With TASK on r²SCAN geometries, we obtain for Cl-doped cubic SrTiO<sub>3</sub> (Pm-3m) with 4.17% of the O sites substituted (2.1×10²¹ cm⁻³) (periodic array of neutral dopants, at the undoped r2SCAN lattice, no spin-orbit coupling) (remark: the same calculation in HSE06 missed its lab check; forms that distort the whole host were lower; the Fermi level is uncertain) a Fermi energy referenced to the VBM of 3.020 eV. With DFT-r2SCAN, we obtain for Al-substituted cubic ZnS (F-43m) ([Al] = 8.0×10²⁰ cm⁻³, 3.12% of Zn sites) (periodic array of neutral dopants, at the undoped r2SCAN lattice, no spin-orbit coupling) (remark: the same calculation in HSE06 missed its lab check; the Fermi level is uncertain; the sampled k-points may miss some valleys) a Fermi energy referenced to the VBM of 3.716 eV and an energy upshift ΔE of the fundamental absorption edge of 1.118 eV. Calculations on Br-substituted cubic ZnS (F-43m) ([Br] = 8.0×10²⁰ cm⁻³, 3.12% of S sites) (periodic array of neutral dopants, at the undoped r2SCAN lattice, no spin-orbit coupling) with DFT-r2SCAN (remark: the same calculation in HSE06 missed its lab check; the Fermi level is uncertain; the sampled k-points may miss some valleys) yield a Fermi energy referenced to the VBM of 3.695 eV and an energy upshift ΔE of the fundamental absorption edge of 1.096 eV. With LAK on r²SCAN geometries, we obtain for Sn-doped InSb (F-43m, 4.5×10²⁰ cm⁻³, 3.12% of In sites substituted) (periodic array of neutral dopants, at the undoped r2SCAN+rVV10 lattice, no spin-orbit coupling) (remark: the same calculation in HSE06 missed its lab check; the Fermi level is uncertain; the sampled k-points may miss some valleys) a Fermi energy referenced to the VBM of 1.164 eV and an energy upshift ΔE of the fundamental absorption edge of 0.894 eV. Calculations on phosphorus-doped In<sub>2</sub>O<sub>3</sub> (Ia-3) containing 9.5×10²⁰ cm⁻³ of substitutional P_In (3.12% of that sublattice) (periodic array of neutral dopants, site beside 6 O, at the undoped r2SCAN lattice, site symmetry 2, no spin-orbit coupling) with TASK on r²SCAN geometries (remark: the same calculation in HSE06 missed its lab check) yield a Fermi energy referenced to the VBM of 4.098 eV, an energy upshift ΔE of the fundamental absorption edge of 1.456 eV, a m*<sub>e</sub>,opt of 0.469 m0 and a bare free-carrier plasmon energy of 2.37 eV. With DFT-r2SCAN, we obtain for Si<sub>3</sub>Ge:Sb (P-4m2, [Sb] = 3.8×10²⁰ cm⁻³, 1.04% of Si sites) (ordered alloy, periodic array of neutral dopants, site beside 2 Si and 2 Ge, at the undoped r2SCAN lattice, site symmetry mm2, no spin-orbit coupling) (remark: the same calculation in HSE06 missed its lab check; another form is close in energy, and other methods may prefer it; the sampled k-points may miss some valleys) a Fermi energy referenced to the VBM of 0.836 eV, a m*<sub>e</sub>,opt of 0.434 m0 and a bare free-carrier plasmon energy of 1.09 eV. With LAK on r²SCAN geometries, we obtain for InGaZnO<sub>4</sub> (R3m) containing 1.4×10²¹ cm⁻³ of Y_Zn defects (11.1% of Zn sites) (crystal with Ga and Zn in separate layers, periodic array of neutral dopants, at the undoped r2SCAN lattice, no spin-orbit coupling) (remark: the same calculation in HSE06 missed its lab check) a Fermi energy referenced to the VBM of 3.466 eV, an energy upshift ΔE of the fundamental absorption edge of 1.499 eV, a m*<sub>e</sub>,opt of 0.469 m0 and a bare free-carrier plasmon energy of 2.00 eV. With LAK on r²SCAN geometries, we obtain for GaSb (F-43m) with 6.25% of the Ga atoms replaced by Sn (1.1×10²¹ cm⁻³) (periodic array of neutral dopants, at the undoped r2SCAN+rVV10 lattice, no spin-orbit coupling) (remark: the same calculation in HSE06 missed its lab check; the sampled k-points may miss some valleys) a Fermi energy referenced to the VBM of 1.254 eV, an energy upshift ΔE of the fundamental absorption edge of 0.548 eV, a m*<sub>e</sub>,opt of 0.211 m0 and a bare free-carrier plasmon energy of 2.68 eV. Calculations on Si-doped InGaZnO<sub>4</sub> (R3m, 4% of Ga sites, 4.9×10²⁰ cm⁻³) (crystal with Ga and Zn in separate layers, periodic array of neutral dopants, at the undoped r2SCAN lattice, no spin-orbit coupling) with TASK on r²SCAN geometries (remark: the same calculation in HSE06 missed its lab check) yield a Fermi energy referenced to the VBM of 3.363 eV, an energy upshift ΔE of the fundamental absorption edge of 0.701 eV, a m*<sub>e</sub>,opt of 0.368 m0 and a bare free-carrier plasmon energy of 1.36 eV. Calculations on B-doped InGaZnO<sub>4</sub> (R3m, 6.25% of Zn sites, 7.7×10²⁰ cm⁻³) (crystal with Ga and Zn in separate layers, periodic array of neutral dopants, at the undoped r2SCAN lattice, site symmetry m, no spin-orbit coupling) with LAK on r²SCAN geometries (remark: the same calculation in HSE06 missed its lab check; another form is close in energy, and other methods may prefer it) yield a Fermi energy referenced to the VBM of 2.929 eV, an energy upshift ΔE of the fundamental absorption edge of 0.959 eV, a m*<sub>e</sub>,opt of 0.398 m0 and a bare free-carrier plasmon energy of 1.63 eV. With HSE06 on r²SCAN geometries, we obtain for Te-doped GaP (F-43m, 7.7×10²⁰ cm⁻³, 3.12% of P sites substituted) (periodic array of neutral dopants, at the undoped r2SCAN lattice, no spin-orbit coupling) (remark: this method missed its lab check; the sampled k-points may miss some valleys) a Fermi energy referenced to the VBM of 2.431 eV, a m*<sub>e</sub>,opt of 0.407 m0 and a bare free-carrier plasmon energy of 1.62 eV. With LAK on r²SCAN geometries, we obtain for S-doped AlAs (F-43m, 6.8×10²⁰ cm⁻³, 3.12% of As sites substituted) (periodic array of neutral dopants, at the undoped r2SCAN lattice, no spin-orbit coupling) (remark: the same calculation in HSE06 missed its lab check) a Fermi energy referenced to the VBM of 2.473 eV, a m*<sub>e</sub>,opt of 0.442 m0 and a bare free-carrier plasmon energy of 1.46 eV.